Computed values

[r²SCAN] ZnS (space group #216), Mg_Zn at the S core of the 30° Shockley partial dislocation, Burgers vector 1/6⟨112⟩, line along ⟨110⟩, glide plane (111), core structure: glide set, unreconstructed, one defect per 15.2 Å of line (remark: this method missed its lab check in Si): binding energy to the dislocation (positive if they attract, charge 0) = 0.19 eV